Crystal  Symmetry  Method  Average DOS within approximately ±0.2 eV of the Fermi level [states/eV per atom]
C4SiTaV2  P3m1, no. 156  LDA  0.638